Rb2CeO3 (C2/m) was studied in HSE06, where its calculated band gap equals 4.06 eV.

Within PBE, PdTa2Se6 (C2/m, no. 12) is found to have a net magnetization of 0.00 μB/atom.